Computed values

We ran r2SCAN+rVV10//rev-vdW-DF2 on CH2CHCH(CH2)O adsorbed on the Ir (100) facet (remark: the same calculation in rev-vdW-DF2 missed its lab check) and found that its formation energy taking CH4(g), H2O(g) and H2(g) as reference states is 2.75 eV.
When Al(EtCp)I adsorbed on Al-terminated NiAl(100) is calculated with RPBE//rev-vdW-DF2 (remark: the same calculation in rev-vdW-DF2 missed its lab check; an adsorbate's ring lies on the surface, and has nearly left its metal), the reaction energy to form it from solid aluminum and gaseous CH4, HI and H2 is 6.14 eV.
When CH3NH/RuAl(110) with mixed Al/Ru termination is calculated with rev-vdW-DF2 (remark: this method missed its lab check), the formation energy taking CH4(g), NH3(g) and H2(g) as reference states is 0.26 eV.
We ran rev-vdW-DF2 on CCHCHC adsorbed on Rh(100) (remark: this method missed its lab check) and found that its ΔE_form (ref. CH4(g) and H2(g)) is 3.50 eV.
We ran rev-vdW-DF2 on HCO on CH2CHCH2-precovered Ru(0001) (2.9 CH2CHCH2/nm²) (lateral cell area: 1.02 nm²) (remark: this method missed its lab check on clean surfaces; an adsorbed state may be short-lived) and found that its formation energy taking CH4(g), H2O(g) and H2(g) as reference states is 1.05 eV.